Computed values

MgMnV4O12 (P1) was studied in r2SCAN+SOC, where its orbital magnetic moment of manganese with spins along [1 0.09 −0.84] equals -0.020 μ_B and its orbital magnetic moment of manganese with spins along [1 −0.61 0.41] equals -0.006 μ_B.